gas-phase dissociative electron attachment e⁻ + SeH(vinyl) → Se(vinyl)⁻ + H; PBE0-D3(BJ)//ωB97X-D3(BJ) (remark: not checked against measurements); thermochemical onset at 0 K 1.00 eV
amorphous phase of In-Ga-Zn-O with 3:1:1 cation stoichiometry, O atom (bonded to 1 In, 2 Ga and 1 Zn; to 2 Ga and 1 Zn without the defect; 3.06 Å from the defect) at an O vacancy (charge 0; the missing O was bonded to 2 In and 1 Ga; nearest metals Ga at 1.6 Å, In at 1.9 Å, In at 2.6 Å, In at 3.5 Å and In at 3.7 Å); HSE06 on r²SCAN geometries (remark: such values missed their lab check; a learned potential made the glass; it may ionize in a larger cell; the sign means little, as η is near 1); oxygen-17 quadrupolar coupling C_Q 3.11 MHz
amorphous hydrogenated silicon carbonitride (a-SiCN:H) containing 21 at.% hydrogen (Si46N32C26H28 model), one H2 molecule, at one cell's lowest site, centred 2.34 Å from the nearest atom of the undisturbed glass, closest contact H to H 2.17 Å; r²SCAN+rVV10 (remark: not checked against measurements; the glass is a bond-switching model; for the intact gas, which may also react with the glass); energy of solution from the gas phase (negative if energetically favourable) -0.09 eV; vibrational zero-point contribution to the solution energy E_sol 0.08 eV
gaseous GaC3Cl2H9OSi in the saturated vapor over solid Ga2(OSiMe3)2Cl4, molecular crystal, space group P21/c, 2 formula units per primitive cell, hypothetical packing copied from the Al analogue; r²SCAN+rVV10//rev-vdW-DF2 (remark: the same calculation in rev-vdW-DF2 missed its lab check on differences between like compounds; melting and decomposition are ignored); mole fraction in the saturated vapor at a total pressure of 1 Torr 5.1e-12
hydroxylated β-Ga2O3(010) (5.8 terminal OH/nm², 5.8 bridging OH/nm²), surface O atom (bonded to H and Ga, and to Hf of the adsorbate; 0.3 Å below the adsorbate-free surface's top heavy atom; one of 2 alike) beside the adsorbed product of the step O-H* + Hf(NEtMe)4 → O-Hf(NEtMe)3* + HNEtMe, coverage 0.73 per nm²; r²SCAN+rVV10 (remark: the product may have lower forms); bond length d(O-H) 0.96 Å; bond length d(O-Ga) 1.85 Å; bond length between surface O and adsorbate Hf 2.30 Å
O vacancy with Mg in place of Hf beside it near the interface of amorphous HfO2 on amorphous In2O3, 0.0 Å into the amorphous HfO2 from interface 1; r2SCAN (remark: one site in one model; the same calculation in HSE06 missed its lab check); E(+2/0) − EV, with EV of amorphous In2O3 0.50 eV
MeSO3H adsorbed on bare Cu(111), coverage 1.14 per nm², intact; r²SCAN+rVV10; slab deformation energy 0.04 eV; ΔE_def of the adsorbate 0.10 eV; interaction energy between the deformed adsorbate and the deformed surface -0.85 eV; nonlocal correlation contribution to the adsorption energy (dispersion) -0.32 eV
hexagonal close-packed magnesium, averaged over orientations, single crystal with fully diffuse surfaces; PBEsol + a Boltzmann size-effect model; electrical resistivity as a 5 nm thin film at 295 K 11.9 μΩ cm; electrical resistivity as a 10 nm thin film at 295 K 8.15 μΩ cm; electrical resistivity as a 20 nm thin film at 295 K 6.02 μΩ cm; electrical resistivity as a 50 nm thin film at 295 K 4.62 μΩ cm
gas-phase dissociative ionization e⁻ + BMe(OMe)2 → B(OMe)2⁺ + CH3 + 2 e⁻; CCSD(T)//ωB97X-D3(BJ) (remark: not checked against measurements); thermochemical onset at 0 K 10.54 eV
one added water molecule (whole or as two hydroxyls) in amorphous In-Ga oxide (In:Ga = 3:1), at a site beside a void where it rests at charge 0 as two hydroxyls, with O bonded to Ga at 1.95 Å, In at 2.14 Å, In at 2.30 Å, and O bonded to Ga at 1.88 Å, In at 2.24 Å, Fermi level at the conduction band minimum, against water vapour; HSE06 (remark: a learned potential made the glass; not checked against measurements, and a related check on crystals missed; without dispersion; one site in one model; includes a lasting rearrangement of the glass); defect formation energy, q = 0 -0.86 eV
Lu3Ir2Ge3 (Cmcm), r2SCAN structure, axes a < b < c; PBEsol + Boltzmann transport with a constant mean free path (remark: the same calculation in r2SCAN missed its lab check; the mean Hall coefficient's sign depends on the scattering that is assumed; so anisotropic that a polycrystal's value can lie far from the mean); weak-field ordinary Hall coefficient at 295 K with the magnetic field along the a axis -8.27 ×10⁻¹⁰ m³/C; ordinary Hall coefficient R0 at 295 K in a weak field parallel to b (negative for electron-like carriers) 0.839 ×10⁻¹⁰ m³/C; low-field ordinary Hall coefficient RH at 295 K for B ∥ c 1.67 ×10⁻¹⁰ m³/C; direction-averaged ordinary low-field Hall coefficient RH at 295 K (negative for electrons) -1.92 ×10⁻¹⁰ m³/C
bare Ir(111), Si atom (in Cl2Si; bonded to 2 Cl, and to 3 Ir of the surface) of reacted SiHCl3 (split into Cl2Si (on Ir), H (on Ir) and Cl (on Ir)), coverage 0.98 per nm²; RPBE ΔSCF on r²SCAN+rVV10 geometries (remark: not checked against measurements; other products may be lower); Si 2p3/2 core-electron binding energy shift (ΔCEBE) relative to Si attached to H and 3 Cl in an isolated SiHCl3 molecule, after adding the adsorbate-free slab's work function -3.23 eV
H2O/SrO-terminated tetragonal SrTiO3(001) (clean), coverage 0.83 per nm², reacted: split into OH (on Sr) and H (on O), 1 O-H bond opened; ωB97M-V//r²SCAN+rVV10 (remark: the real surface's reconstruction is left out; other products may be lower); reactive adsorption energy E_ads vs. gas-phase adsorbate (more negative = stronger binding) -1.45 eV
gas-phase reaction SiH2I2 → SiHI + HI; CCSD(T)//PBE0-D3(BJ) (remark: the same calculation in ωB97M-V missed its lab check on main-group barriers; the saddle lies below the separated products); one-step enthalpy of activation, 298 K 243.6 kJ/mol
3C-silicon carbide (F-43m), nickel incorporated on the silicon sublattice (NiSi), charge -1, 3 unpaired electrons, no free-carrier scattering, 1e20 defects/cm³; HSE06 (partly with r²SCAN force constants) + T-matrix and Boltzmann transport (remark: the same calculation in r2SCAN missed its lab check on dopants that give free carriers; the defect's scattering is probably a little low; leaves out scattering by the defect's spin or reorientation; may not be converged in the phonon mesh; from a small supercell, whose images affect the defect strongly); kL (T = 300 K, boundary scattering length 20 nm) 30.8 W/m-K; kL (T = 300 K, boundary scattering length 100 nm) 68.6 W/m-K; kL (T = 300 K, boundary scattering length 1000 nm) 124 W/m-K
gaseous MoS, name: molybdenum monosulfide; ωB97M-V//ωB97X-D3(BJ) (remark: not checked against measurements; spin-contaminated); vertical ionization energy 7.39 eV
InGaZnO4 (IGZO) (P2/m), selenium incorporated on the oxygen sublattice (SeO), with its cations ordered, on the O site with 2 Ga + 2 Zn neighbours at a mean 2.03 Å, net spin 1 μB at charge +3 and 0 μB at charge +2, in a metastable form at charge +3; HISS (remark: one charge is never the lowest (negative U); such values missed their lab check); emission FWHM at 0 K for electron capture in charge state +3 0.49 eV
Co3O4 (Fd-3m); r²SCAN+rVV10//rev-vdW-DF2 (remark: open d shells are described poorly without a U; on a k-mesh that can miss the band edges); computed energy band gap 1.23 eV
an adatom of H on free-standing monolayer SnS (puckered); rev-vdW-DF2 (remark: not checked against measurements); binding energy of the free neutral atom to the sheet (positive if bound) 1.15 eV
layered hexagonal (held flat) GaN with B on 4.17% of the cation sites, clamped to the wurtzite phase's (0001) plane at +1% biaxial strain, one quasi-random Ga46B2N48 cell; LDA (remark: not checked against measurements); energy referenced to the wurtzite film 501.8 meV per formula unit
tetragonal (P42/nmc) phase of ZrO2 doped with Al on 6.25% of cation sites, with 1.56% of the O sites vacant for charge compensation, clamped to the polar phase's (001) plane at +1% biaxial strain, in its own lowest orientation, one quasi-random Zr30Al2O63 cell; r²SCAN+rVV10 (remark: the tetragonal cell is distorted, and is tetragonal only on average); density ρ 5.785 g/cm³; ω_eff of the polar phonons 263 cm⁻¹
RhH(CO) on Rh(111); rev-vdW-DF2; shortest adsorbate-surface Rh-Rh bond length 2.49 Å; minimum adsorbate–surface C–Rh distance 2.02 Å; minimum adsorbate–surface H–Rh distance 1.84 Å; Rh-O bond length of the adsorbed species 2.20 Å; C-O bond length of the adsorbed species 1.24 Å; Rh-H bond length of the adsorbed species 1.67 Å
tetragonal P42/nmc ZrO2 with Ti substituting 6.25% of the cations, clamped to the polar phase's (111) plane at +1% biaxial strain, in its own lowest orientation, one quasi-random Zr30Ti2O64 cell; LDA (remark: the same calculation in r2SCAN+rVV10 missed its lab check); energy referenced to the polar Pca21 film 8.6 meV per formula unit
bare CoSi2(111), ending in a Si-Co-Si trilayer, surface Co atom (bonded to 7 Si, and to B of the adsorbate; 0.5 Å below the adsorbate-free surface's top heavy atom) beside reacted BCl3 (split into BCl2 (on Co and Si) and Cl (on Co and Si)), coverage 0.91 per nm²; RPBE ΔSCF on r²SCAN+rVV10 geometries (remark: its lab check passed, but had no case like this; its calibration, in a metal, may not carry over; other products may be lower); Co 2p3/2 XPS peak position on a Fermi-referenced binding-energy scale calibrated with one measured line 778.87 eV